[HSE06] NbAu2 in P6/mmm, No. 191, Nb-site Zn, substitution level 1/9: density of states within about 0.4 eV of the Fermi level = 0.325 states/eV per atom
[AM05] ZnGaSnSb3 in Imm2, No. 44, neutral Sb vacancy defect (next to 2 Sn and 2 Zn), 30 atoms/cell: density of states within about 0.4 eV of the Fermi level = 0.210 states/eV per atom
[r2SCAN] NbNiAl2 in P4/mmm, No. 123: density of states within about 0.4 eV of the Fermi level = 0.389 states/eV per atom
[HSE12] Ba2P in Cmce, No. 64: density of states within about 0.4 eV of the Fermi level = 0.380 states/eV per atom
[TM] Sr2MgRh4As3 in C222, No. 21: density of states within about 0.4 eV of the Fermi level = 0.558 states/eV per atom
[PBEsol] MnPt3O6 in Cmmm, No. 65, neutral O vacancy defect (3-fold site), 30 atoms/cell (remark: not the ground state; doubtful: the moment doesn't fit the electron count, so bands are partly filled on this k-mesh): density of states within about 0.4 eV of the Fermi level = 0.243 states/eV per atom, spin polarisation near the Fermi level = 22.94 %, net spin moment of the cell = 13.38 μB, largest spin moment on one atom = 4.189 μB
[r2SCAN] Li2AuGe in F-43m, No. 216, neutral Au vacancy defect, 32 atoms/cell: density of states within about 0.4 eV of the Fermi level = 0.267 states/eV per atom
[PBEsol] PdNiCuGa in I-4m2, No. 119, Ga-site Zn, substitution level 1/8: density of states within about 0.4 eV of the Fermi level = 0.351 states/eV per atom
[r²SCAN+SOC] ZrRhSn in P-62c, No. 190: density of states within about 0.4 eV of the Fermi level = 0.360 states/eV per atom
[SG4] Ti5V7 in P-3m1, No. 164, Ti-site Ta (next to 6 V), substitution level 1/15: density of states within about 0.4 eV of the Fermi level = 1.887 states/eV per atom
[SCAN+rVV10] ordered Ba0.5Ca0.5Au in P4/mmm, No. 123: density of states within about 0.4 eV of the Fermi level = 0.647 states/eV per atom
[PBEsol] Ba3Cr2O8 in R-3m, Ca substituting for Ba (10-fold site), 1 in 6: density of states within about 0.4 eV of the Fermi level = 0.396 states/eV per atom, spin polarisation near the Fermi level = 97.70 %, net spin moment of the cell = 4 μB, largest spin moment on one atom = 0.803 μB
[PBEsol] ZrNiCuAl in P-6m2, No. 187, Zr-site Na (8-fold site), substitution level 1/8: density of states within about 0.4 eV of the Fermi level = 0.570 states/eV per atom
[TM] RuCo2Rh3Al6 in Pmm2, No. 25: density of states within about 0.4 eV of the Fermi level = 0.280 states/eV per atom
[r2SCAN] ordered RuGe0.125Si0.875 in P4/mmm, No. 123, neutral Si vacancy defect (site 3 of 5), 32 atoms/cell: density of states within about 0.4 eV of the Fermi level = 0.236 states/eV per atom
[PBEsol] Hf2Ru6C in Fm-3m, No. 225: density of states within about 0.4 eV of the Fermi level = 1.031 states/eV per atom
[LDA (VWN)] NbPtAg4 in P2/m, No. 10: density of states within about 0.4 eV of the Fermi level = 0.668 states/eV per atom
[r²SCAN+rVV10] ScHfN2 in R-3m, No. 166, neutral Hf vacancy defect, 28 atoms/cell: density of states within about 0.4 eV of the Fermi level = 0.153 states/eV per atom
[r2SCAN] Ni8Cu3 in C2/m, neutral N interstitial, 33-atom cell: density of states within about 0.4 eV of the Fermi level = 1.024 states/eV per atom, spin polarisation near the Fermi level = -58.76 %, net spin moment of the cell = 11.63 μB, largest spin moment on one atom = 0.752 μB
[vdW-DF] C14 MgIr2: density of states within about 0.4 eV of the Fermi level = 0.727 states/eV per atom
[HSE06] B2 PdCu in Pm-3m, No. 221, Pd-site Zr, substitution level 1/16: density of states within about 0.4 eV of the Fermi level = 0.212 states/eV per atom
[rMS-RPBEl] NdFe4Al8 in I4/mmm, No. 139, neutral Al vacancy defect (14-fold site), 26 atoms/cell: density of states within about 0.4 eV of the Fermi level = 0.616 states/eV per atom, spin polarisation near the Fermi level = -19.04 %, net spin moment of the cell = 19.25 μB, largest spin moment on one atom = 2.775 μB
[HSE06] TaMn4Rh in F-43m (remark: doubtful: the average over energy may be far from the value at the Fermi level itself, and can even change the other way): density of states within about 0.4 eV of the Fermi level = 0.715 states/eV per atom
[HISS] Ti2SiN in P6_3/mmc, No. 194, neutral Ti vacancy defect, 32 atoms/cell: density of states within about 0.4 eV of the Fermi level = 0.315 states/eV per atom
[vdW-DF-cx] Chevrel phase CaMo6S8, S-site I (next to 1 Ca and 3 Mo), with 12.5% iodine: density of states within about 0.4 eV of the Fermi level = 0.422 states/eV per atom
[r²SCAN+SOC] La5Ag2Zn in I4/mcm, No. 140, neutral Ag vacancy defect, 32 atoms/cell: density of states within about 0.4 eV of the Fermi level = 1.154 states/eV per atom
[r2SCAN] Ba2Ag2Zn4GaPb in C2, No. 5: density of states within about 0.4 eV of the Fermi level = 0.462 states/eV per atom, energy of mixing from BaAgZn2Ga and BaAgZn2Pb in the Imm2 structure = -12.93 meV/atom
[r2SCAN] Hf4InN3 in P6_3/mmc, No. 194, neutral In on the Hf site (6-fold site), 48 atoms/cell: density of states within about 0.4 eV of the Fermi level = 0.219 states/eV per atom
[LDA] TiMnS4 in P2/m, No. 10: density of states within about 0.4 eV of the Fermi level = 0.371 states/eV per atom, spin polarisation near the Fermi level = -19.66 %, largest spin moment on one atom = 2.661 μB
[rVV10] Ge2MnSe4 in R-3m, No. 166, Mn-site Al, substitution level 1/4: density of states within about 0.4 eV of the Fermi level = 0.342 states/eV per atom, spin polarisation near the Fermi level = 1.27 %, net spin moment of the cell = 8.898 μB, largest spin moment on one atom = 3.145 μB
[LDA] CaYB2O6 in R-3, No. 148: density of states within about 0.4 eV of the Fermi level = 0.523 states/eV per atom
[r2SCAN] Hf3PdNiSi3 in Amm2, No. 38: density of states within about 0.4 eV of the Fermi level = 0.392 states/eV per atom